Simulation summary

| formula | symmetry | case | method | result |
|---|---|---|---|---|
| Cs2HgF4 | I4/mmm, No. 139 | (001) slab, 14.2 Å thin film | DFT (r2SCAN) | CBM depth below vacuum 2.59 eV |
| Y5PtSe4 | I4/mmm | (100) surface, 8.0 Å film | r²SCAN+D3(BJ) | electron work function 3.11 eV |
| Rb3KAg2P2 | Pm, No. 6 | neutral K vacancy, simulation box of 32 atoms | BEEF-vdW | net spin magnetisation per cell 1 μ_B; maximum site-projected spin moment 0.070 μ_B |
| Hf2Pt2AlSb | Fdd2, No. 43 | neutral Sb on the Al site, 24-site supercell, all Δμ = 0 relative to the elemental phases | DFT (PBEsol) | formation energy E_f 1.81 eV |